Computed values

PBEsol on HSE06 geometries predicts that C on O's site next to Zr on Hf's site in HfO2 (Pca21) (charge -1, spin 1/2, on the O site with 4 Hf at a mean 2.18 Å, about C1 symmetry, nucleus: O with 3 Hf at 2.02 to 2.16 Å, 2.84 Å from the atom with the most spin) (remark: this charge is never the stable one; the electron may be partly the host's own) has an a_iso(¹⁷O) of -5.51 MHz, an anisotropic ¹⁷O hyperfine coupling constant b (A∥ = a + 2b) of -3.28 MHz, an e²qQ/h for ¹⁷O of 1.44 MHz and a spin-up minus spin-down electron count in the atom's Voronoi cell of 0.020 electrons.

HSE06 predicts that oxygen-site chlorine adjacent to aluminum-site zirconium in sapphire (Al₂O₃) (charge +1, spin 1/2, about C1 symmetry, nucleus: O with 3 Al at 1.85 to 2.04 Å and 1 Zr at 2.20 Å, 2.2 Å from the atom with the most spin) has an a_iso(¹⁷O) of -2.62 MHz, an anisotropic ¹⁷O hyperfine coupling constant b (A∥ = a + 2b) of -3.34 MHz, an e²qQ/h for ¹⁷O of 2.35 MHz, a nuclear quadrupole coupling asymmetry η of 0.84, a spin-up minus spin-down electron count in the atom's Voronoi cell of 0.036 electrons and a spin-up minus spin-down p occupation in the atom's PAW sphere of 0.007 electrons.